{"formula": "ZrTi₂N₃", "sg": "Immm", "case": "(010) slab, 4.4 Å thick film", "xc": "DFT-PBE", "work function φ [eV]": 2.61}
{"formula": "rock salt ytterbium monosulfide", "case": "(001) slab, 11.3 Å thick film", "xc": "DFT-PBE", "work function φ [eV]": 2.63}
{"formula": "CoNiGeSi", "sg": "Pmc21", "case": "(010) surface, 11.6 Å film", "xc": "DFT-PBEsol", "work function φ [eV]": 4.37}
{"formula": "GeIn2Te4", "sg": "R3m", "case": "sheet, 2 layers", "xc": "DFT (LDA)", "remark": "doubtful", "work function φ [eV]": 5.27}
{"formula": "CoAl", "sg": "R-3m", "case": "(11-20) surface, 5.4 Å film", "xc": "DFT-PBE", "work function φ [eV]": 4.14}
{"formula": "Ni4As3Bi", "sg": "Imm2", "case": "(100) surface, 9.2 Å film", "xc": "DFT (LDA)", "work function φ [eV]": 4.81}
{"formula": "NiTeSe", "sg": "P3m1", "case": "(112̄0) slab, 5.5 Å thick film", "xc": "DFT (LDA)", "work function φ [eV]": 5.13}
{"formula": "MnP-type palladium monogermanide", "case": "(010) slab, 8.9 Å thick film", "xc": "DFT-PBE", "work function φ [eV]": 4.55}
{"formula": "FeSi-type ruthenium monosilicide", "case": "(001) slab, 7.1 Å thick film", "xc": "r²SCAN+D3(BJ)-ATM", "work function φ [eV]": 4.64}
{"formula": "ordered Hf₀.₂₅Zr₀.₇₅", "sg": "P6̄m2", "case": "(112̄0) slab, 9.5 Å thick film", "xc": "RPBE", "work function φ [eV]": 2.99}
{"formula": "VW₃", "sg": "Cmmm", "case": "(010) slab, 8.9 Å thick film", "xc": "r²SCAN+SOC", "work function φ [eV]": 4.87}
{"formula": "In", "sg": "I4/mmm", "case": "(101) surface, 8.3 Å film", "xc": "DFT-PBE", "work function φ [eV]": 3.89, "lab value": "In (tetragonal, In type, I4/mmm): work function = 4.08 eV"}
{"formula": "TiBi₂AlO₆", "sg": "R3̄", "case": "(112̄0) slab, 8.3 Å thick film", "xc": "DFT-PBEsol", "work function φ [eV]": 4.14}
{"formula": "LaCu₂Si₂", "sg": "I4/mmm", "case": "(100) slab, 4.1 Å thick film", "xc": "DFT-PBE", "work function φ [eV]": 3.53}
{"formula": "GdZn", "sg": "Pm-3m", "case": "(110) surface, 5.0 Å film", "xc": "DFT-PBEsol", "work function φ [eV]": 3.31}
{"formula": "Ni2GeSi", "sg": "Pmc21", "case": "(010) surface, 5.6 Å film", "xc": "r²SCAN+rVV10", "work function φ [eV]": 4.45}